When the (301) surface of Cu8As in I4/mmm is calculated with RPBE (remark: on (301), nearest to Cu), the barrier to splitting gaseous O2 in RPBE is 0.10 eV.